Computed values

[HSE06 at r2SCAN's lattice] diamond cubic Si, Zn-F pair (Zn_{Si}–F_{i}), charge +1, C1 symmetry: defect bond length d_F-Si from a single-k-point calculation in the 64-site supercell = 1.638 Å